First-principles data

r2SCAN+rVV10 gives Rh3Ru3K2P5 in #119 a magnetic moment of 0.00 Bohr magnetons per atom.
r2SCAN+rVV10 predicts that Hf2LiTe3 in #194 has a magnetic moment of 0.00 Bohr magnetons per atom.
DFT-PBEsol gives TiNb4Sn2Si in I4/mcm a magnetic moment of 0.00 Bohr magnetons per atom.
DFT (r2SCAN) gives Pd2Y2Sm3Sb in #121 (remark: 4f moments left out) a magnetic moment of 0.00 Bohr magnetons per atom.
DFT (r2SCAN) gives CuNi5Ge2 in #123 a magnetic moment of 0.00 Bohr magnetons per atom.
DFT (r2SCAN) gives K2HfF6 in P-3m1 a magnetic moment of 0.00 Bohr magnetons per atom.
DFT-PBE predicts that CeRh3B2 in P6/mmm has a magnetic moment of 0.11 Bohr magnetons per atom. In the lab, CeRh3B2 (P6/mmm) shows a saturation moment per atom of 0.0633 μB (ground state).
HSE06+D3 predicts that GaScCO in #160 has a magnetic moment of 0.00 Bohr magnetons per atom.
r2SCAN+rVV10 gives indium tellurate (In2TeO6) in #136 a magnetic moment of 0.00 Bohr magnetons per atom.
DFT (r2SCAN) gives LuErCl6 in #148 (remark: 4f moments left out) a magnetic moment of 0.00 Bohr magnetons per atom.
r2SCAN+D4 gives ZnBi2O4 in #60 a magnetic moment of 0.00 Bohr magnetons per atom.
r2SCAN+rVV10 gives PtBaGe3 in #107 a magnetic moment of 0.00 Bohr magnetons per atom.